crystal  symmetry  system  method  remark  result
CH3CH2CHCH2/PtSi(011), Si-terminated, axes b < a < c  -  -  detailed balance with unit sticking on RPBE//rev-vdW-DF2  the same calculation in rev-vdW-DF2 missed its lab check on binding energies  lg(k_des/s⁻¹) at T = 200 °C 8.5; lg(k_des/s⁻¹) at T = 300 °C 10.2; lg(k_des/s⁻¹) at T = 400 °C 11.3
gas-phase ion-pair formation e⁻ + C6H5I → C6H4I⁺ (SMILES Ic1[c]cccc1) + H⁻ + e⁻  -  parent molecule: iodobenzene  CCSD(T)//ωB97X-D3(BJ)  not checked against measurements  0 K thermochemical threshold energy 12.42 eV
cyclo[C(CH2CH3)(SiH)CHCHCHCH](ad) → C2H5C5H4(ad) + SiH(ad) reaction on the Ni termination of δ-Ni2Si(100) (unit cell with b < a < c)  -  -  rev-vdW-DF2  not checked against measurements  surface reaction energy ΔE, each adsorbate in its own cell -0.07 eV
TiSi2  Cmcm  H migration by the interstitial mechanism, no tunneling, in the slowest direction, along [010]  RPBE + harmonic transition-state theory on rescaled r²SCAN geometries and vibrations  not checked against measurements; most of the impurity would be trapped at vacancies, so a measured diffusivity would be lower  log₁₀ D (D in m²/s) at 100 °C -15.1; log₁₀ D (D in m²/s) at 400 °C -10.7; log₁₀ D (D in m²/s) at 800 °C -8.7; activation energy for diffusion from the Arrhenius slope at 400 °C 0.72 eV; log10 of the diffusion pre-exponential factor D_0 (m²/s) at 400 °C -5.2
Zn/Zr co-substituted GaN in the layered hexagonal phase, kept flat, with cation-site fractions of 25% and 25%, respectively  -  stress-free, one quasi-random Ga24Zn12Zr12N48 cell  r²SCAN+rVV10  not checked against measurements  energy above the wurtzite phase 191.5 meV per formula unit
elementary step HCOOH* → CHOH* + O* on CO-covered Ru(0001) with 5.9 preadsorbed CO per nm²  -  1.02 nm² cell  harmonic transition-state theory on RPBE//rev-vdW-DF2  any barrier to entering the layer is left out  log10 of the probability of reaction per impinging gas molecule at 300 °C, provided the layer does not block it -15.8
beta-Ga2O3  C2/m  Nb on Ga's site, octahedral Ga site, charge +2, no free-carrier scattering, 1e20 defects/cm³  r²SCAN + T-matrix and Boltzmann transport  this method missed its lab check on dopants that give free carriers; the defect's scattering is probably a little low  mean inverse phonon lifetime at 1.5 THz from defect-induced force-constant changes alone 3.2 ns⁻¹; mean inverse phonon lifetime at 2 THz from defect-induced force-constant changes alone 16 ns⁻¹; mean inverse phonon lifetime at 3 THz from defect-induced force-constant changes alone 110 ns⁻¹; mean inverse phonon lifetime at 4 THz from defect-induced force-constant changes alone 92 ns⁻¹; mean inverse phonon lifetime at 6 THz from defect-induced force-constant changes alone 76 ns⁻¹
clean Si(100)-p(2×2) buckled-dimer surface after addition of 3.4 F atoms per nm²  -  recoil ejection of SiF from the surface, kick along the outward normal to the group SiF as a whole, which has 3 Si-Si bonds to the surface and whose Si lies 1.52 Å below the highest atom, 1.18 nm² cell at 0 K, one trajectory after a recoil of 8.549 eV  r²SCAN molecular dynamics  -  local moment μ(SiF) (within atomic spheres, t = 108.12 fs) 0.15 Bohr magnetons; local moment μ(SiF) (within atomic spheres, t = 137.54 fs) 0.20 Bohr magnetons; local moment μ(SiF) (within atomic spheres, t = 176.77 fs) 0.25 Bohr magnetons
adlayer of atomic P on Si-terminated IrSi(011) (axes b < a < c)  -  1.57 nm² cell  r²SCAN+rVV10//rev-vdW-DF2  not checked against measurements  ΔE_f per adsorbate at 0.6 nm^-2 vs. PH3(g) and H2(g), mean -0.97 eV; ΔE_f per adsorbate at 5.1 nm^-2 vs. PH3(g) and H2(g), mean -0.88 eV; ΔE_f per adsorbate at 7.6 nm^-2 vs. PH3(g) and H2(g), mean -0.91 eV; ΔE_f per adsorbate at 10.2 nm^-2 vs. PH3(g) and H2(g), mean -0.93 eV; ΔE_f per adsorbate at 10.8 nm^-2 vs. PH3(g) and H2(g), mean -0.89 eV; ΔE_f per adsorbate at 15.3 nm^-2 vs. PH3(g) and H2(g), mean -0.66 eV
SrTiO3 (perovskite, 4 f.u.) with 1 Mg-for-Ti and 2 Nb-for-Ti substitutions  -  lowest arrangement found, stress-free, space group P1, pseudocubic axes a ≤ b ≤ c  r²SCAN+rVV10  not checked against measurements; functionals disagree on how polar it is; the cell is polar, so this may be a frozen ferroelectric's response; omits the quantum motion that keeps real SrTiO3 non-polar; includes local shifts around the defects  ionic polarization P_ion (nominal charges) 10.1 μC/cm2
sphalerite-type GaN with Zn and Zr occupying 16.7% and 16.7% of the cation sublattice, respectively  -  stress-free, one quasi-random Ga32Zn8Zr8N48 cell  DFT (PBEsol)  the same calculation in HSE06 missed its lab check  calculated bandgap energy (counting any defect levels) 1.59 eV
gas-phase dissociative electron attachment e⁻ + SnHEt → SnEt⁻ + H  -  -  ωB97M-V//ωB97X-D3(BJ)  not checked against measurements  0 K thermochemical threshold energy 1.74 eV
*BH2OH → *BHOH + *H over Mo(110)  -  -  optB88-vdW//rev-vdW-DF2  not checked against measurements  surface reaction energy ΔE, each adsorbate in its own cell -0.03 eV
near-interface Si dangling bond with three O neighbours in SiO2/Si(001) (model 2)  -  2.6 Å into the amorphous SiO2 from interface 1, total charge 0, reaction: Si• + H2 → Si-H + H  HISS  one path at one site in one model; the reactants have a lower arrangement; the same calculation in HSE06 missed its lab check  initial-state energy relative to the isolated neutral dangling bond and gas-phase H2 0.25 eV
wurtzite zinc(II) oxide  -  substitutional Au on the Zn site (Au_Zn), charge 0, spin 1/2, about Cs symmetry, nucleus: O with 4 Zn at 1.97 to 2.00 Å, 5.31 Å from the atom with the most spin  PBEsol on HSE06 geometries  -  ¹⁷O C_Q -0.44 MHz; local spin population from Voronoi analysis 0.012 electrons
hexagonal gallium(III) nitride  -  substitutional Au on the Ga site (Au_Ga), charge +1, 3 unpaired electrons, no free-carrier scattering, 1e20 defects/cm³, 300 K, relaxation-time approximation  PBEsol (partly with r²SCAN force constants) + T-matrix and Boltzmann transport  the same calculation in r2SCAN missed its lab check on dopants that give free carriers; the defect's scattering is probably a little low; leaves out scattering by the defect's spin or reorientation; from a small supercell, whose images affect the defect strongly  upper cutoff frequency for 50% of the cumulative phonon thermal conductivity 3.4 THz; phonon mean-free-path threshold below which 50% of heat conduction occurs 140 nm